{"compound": "the first intermediate in the aqueous cleavage of the Si-H bond of SiH(OH)2-H by OH⁻", "system": "3 further explicit waters, etchant at 1 mol/L, associative path; at this point: adduct", "method": "B3LYP-D4/C-PCM", "Si–H_LG distance (LG: leaving group) [Å]": 1.519}
{"compound": "intermediate in the aqueous oxidation of the Si-H bond of Si(SiH3)(OH)2-H (a cluster model of silicon) by peracetic acid with HF", "system": "3 further explicit waters, etchant at 1 mol/L, its parts already together, multistep oxidation; at this point: adduct", "method": "B3LYP-D4/C-PCM", "Si–H_LG distance (LG: leaving group) [Å]": 1.478}
{"compound": "gas-phase ligand-exchange reaction IrH₃F₃ + SiH₄ → IrH₄F₂ + SiH₃F", "method": "ωB97X-D3(BJ)", "internuclear distance of the reacting Si–H bond in the second reactant [Å]": 1.48, "Mayer bond order of the reacting Si-H bond in the second reactant": 0.96, "Hirshfeld atomic charge q(Si) in the second reactant [e]": 0.29}
{"compound": "first transition state in the aqueous oxidation of the Si-H bond of Si-H on the dimer of a nine-atom cage cut from Si(100) and capped with H (a cluster model of silicon) by H2O2 with NH3", "system": "3 further explicit waters, etchant at 1 mol/L, its parts already together, multistep oxidation; at this point: Si-O forms", "method": "B3LYP-D4/C-PCM", "Si–H_LG distance (LG: leaving group) [Å]": 1.490, "magnitude of the imaginary frequency ν‡ [cm⁻¹]": 64, "d(Si–O) of the forming bond [Å]": 2.279, "angle between the incoming and leaving groups at the reaction center [°]": 73}